[DFT-LDA] Y5Ga2Sn (Fmmm): density of states within about 0.4 eV of the Fermi energy = 1.085 states/eV per atom
[HSE06 hybrid DFT] TiV2N (P4/nmm, #129): density of states within about 0.4 eV of the Fermi energy = 0.560 states/eV per atom
[HSE06 hybrid DFT] Ba4ScBi3O12 (Im-3m, #229): density of states within about 0.4 eV of the Fermi energy = 0.124 states/eV per atom
[HSE06 hybrid DFT] CaLaAgSi3 (Fmmm, #69), Zn incorporated on the Si sublattice (site 1 of 2), 1 in 12: density of states within about 0.4 eV of the Fermi energy = 0.290 states/eV per atom
[HSEsol] Pd2AgSn (P4/mmm, #123): density of states within about 0.4 eV of the Fermi energy = 0.381 states/eV per atom
[DFT (PBEsol)] BaPtBi(11-20) surface (P63/mmc, #194), 9.4 Å film: density of states within about 0.4 eV of the Fermi energy = 0.800 states/eV per atom
[DFT (PBEsol)] L12 Fe3Ge, Zn incorporated on the Ge sublattice, 25% Zn: density of states within about 0.4 eV of the Fermi energy = 0.696 states/eV per atom, spin polarization near EF = -41.97 %, net spin magnetization integrated over the cell = 26.6 Bohr magnetons, maximum atom-resolved spin moment = 2.276 Bohr magnetons
[vdW-DF-cx] MgPd14Sb (P4/mmm, #123): density of states within about 0.4 eV of the Fermi energy = 1.172 states/eV per atom